compound	symmetry	system	functional	remark	result
MgAl2O4 spinel	Fd-3m	Ta on Al's site	DD-RSH-CAM	-	closest tantalum–oxygen distance, charge state -1 2.17 Å; Ta off-site displacement, q = -1 0.08 Å
hafnon (hafnium silicate)	-	Ta at the Si position	DFT-HSE06	-	closest tantalum–oxygen distance, charge state -4 1.95 Å; Ta off-site displacement, q = -4 0.46 Å; closest tantalum–oxygen distance, charge state -5 2.00 Å; Ta off-site displacement, q = -5 0.50 Å
antiferroelectric lead zirconate	-	Ta at an interstitial site	DD-RSH-CAM	this charge state isn't settled	closest tantalum–oxygen distance, charge state +5 1.87 Å; closest tantalum–oxygen distance, charge state +3 1.89 Å; closest tantalum–oxygen distance, charge state +1 1.90 Å; closest tantalum–oxygen distance, charge state -1 1.92 Å; closest tantalum–oxygen distance, charge state -2 2.01 Å